| compound | method | remark | result |
|---|---|---|---|
| the reaction MoO(OH)Cl2* → MoO2Cl2* + H* on Mo(111) | harmonic transition-state theory on optB88-vdW//rev-vdW-DF2 | the same calculation in rev-vdW-DF2 missed its lab check on barriers | log10 k_fwd (s⁻¹) at 200 °C 4.6; log10 k_fwd (s⁻¹) at 300 °C 6.1; log10 k_fwd (s⁻¹) at 400 °C 7.1; log10 kb (s⁻¹ per site, unit coverages) at 300 °C 0.3 |
| H-transfer step from adsorbed RuH(PF3)2 to the Ru(0001) surface, RuH(PF3)2* → Ru(PF3)2* + H* | harmonic transition-state theory on rev-vdW-DF2 | this method missed its lab check on barriers; a bond is so stretched that an adsorbate may be little more than its pieces; a ligand is bound by another atom than usual | log10 k_fwd (s⁻¹) at 200 °C 9.8; log10 k_fwd (s⁻¹) at 300 °C 10.4; log10 k_fwd (s⁻¹) at 400 °C 10.8 |